## am-InGaZnO₄, O atom (neighbours Zn at 1.94 Å (which has 4 O), Zn at 1.95 Å (4 O), Zn at 2.06 Å (5 O), In at 2.51 Å (6 O); 3.32 Å from the defect) at an O vacancy (charge 0; the missing O was bonded to 2 In and 2 Zn; nearest metals In at 1.7 Å, Zn at 1.8 Å, In at 2.4 Å, Ga at 3.0 Å and Zn at 3.5 Å), 1 eV broadening, energies calibrated against the measured ZnO peak
r²SCAN with a full core hole results
remark: such values missed their lab check; a learned potential made the glass; includes a lasting rearrangement of the glass
O K-edge XANES onset energy at σ = 0.25 Mb: 531.47 eV
E_centroid (O K-edge XAS, 528–548 eV): 538.16 eV
X-ray absorption peak energy Ep (O K edge, 1st of 2 peaks): 532.9 eV
O K-edge NEXAFS peak energy (2nd peak out of 2): 536.6 eV